Calculated properties

the reaction Al(hfac)I* → AlI* + hfac* on Al/Cu-terminated η2-CuAl(001) (axes b < c < a), hfac: hexafluoroacetylacetonate | rev-vdW-DF2 (remark: this method missed its lab check; the barrier may be too low, as DFT didn't follow the whole path) | transition-state energy relative to the adsorbed reactant 1.64 eV